- α-cristobalite SiO2(101) with 4.9 single silanols per nm², reaction O-GaEt2* → O-Ga(CH2CH2)* + C2H6 (hydrogen transfer between ligands; following O-H* + GaEt3 → O-GaEt2* + C2H6; the grafted Ga is bonded to one O and one OH of the surface), 1.63 nm² cell: r2SCAN+rVV10 d(Ga-C) of the new bond, product 1.97 Å